At the DFT (r2SCAN) level, CaSn (Cmcm) shows a mean Bader atomic volume of calcium of 16.2 Å³ and a mean Bader atomic volume of tin of 44.4 Å³. At the r2SCAN+U level, cesium lithium plutonium bromide (Cs3LiPu2Br9) (P-3m1) shows a mean Bader atomic volume of cesium of 42.6 Å³, a mean Bader atomic volume of lithium of 4.0 Å³, a mean Bader atomic volume of plutonium of 22.6 Å³ and a mean Bader atomic volume of bromine of 42.4 Å³. According to DFT (r2SCAN), LaY5Rh6 (Immm) has a mean Bader atomic volume of lanthanum of 20.0 Å³, a mean Bader atomic volume of yttrium of 14.7 Å³ and a mean Bader atomic volume of rhodium of 25.3 Å³. According to DFT (r2SCAN), titanium arsenide (Ti2As) (Pnma) has a mean Bader atomic volume of titanium of 12.3 Å³ and a mean Bader atomic volume of arsenic of 23.2 Å³.